Simulation summary

formula, symmetry, system, functional, remark, theoretical energy band gap [eV], measured
ordered MgS₀.₅Te₀.₅, No. 160, -, DFT (LDA), -, 1.39, -
h-BN, P63/mmc, -2% uniaxial strain along [11-20], GW (G₀W₀@PBE), -, 5.18, "unstrained BN (h-BN, P63/mmc): band gap 6.1 eV"
14H-silicon carbide, No. 156, +0.5% equibiaxial strain in (10-10), DFT (r2SCAN), -, 2.11, "unstrained SiC (α, P63mc): band gap 3.0 eV (300 K, indirect)"
PbFCl-type yttrium oxychloride, -, -, DFT (LDA), -, 4.81, -
Ag₂I₃, No. 167, at a pressure of 1.5 GPa, RPBE+D3, -, 0.00, -
BaSrNbTiO6, P4mm, "+2.4% biaxial strain in the (001) plane, other dimensions held", revPBE, -, 0.00, -
Ga₂Pb, No. 164, -, DFT (LDA), -, 0.00, -
PTaO₄, No. 65, -, hybrid DFT (HSE06), "doubtful: the step to a band edge, which was taken from another method's bands, may not hold here", 0.00, -
TiNbCo₄Al₂, No. 115, +0.5% equibiaxial strain in (001), DFT (PBEsol), -, 0.00, -
barium tritelluride (BaTe₃), No. 113, "[100] axis strained by +2.4%, remaining dimensions unchanged", PBEsol+SOC, "doubtful: the k-points may have missed a band edge, or a crossing of bands", 0.65, -
SnGeSe2, Pmc21, -0.5% biaxial strain in the (001) plane, HSE06@PBE, -, 1.04, -
ordered Ga₀.₅Al₀.₅As, No. 8, +0.8% equibiaxial strain in (100), HSE06@PBE, -, 1.57, -
ZrPtS₄, No. 10, -2% equibiaxial strain in (100), HSE06@PBE, -, 1.08, -
magnesium titanate (MgTiO₃), No. 99, at a pressure of 5 GPa, hybrid DFT (HSE06), -, 4.63, "MgTiO3 (geikielite, R-3) at ambient pressure: band gap 3.7 eV"
SbAlO₃, No. 99, -, DFT (r2SCAN), -, 1.43, -
TiPdSi₂, No. 26, -0.5% equibiaxial strain in (100), DFT (PBEsol), -, 0.00, -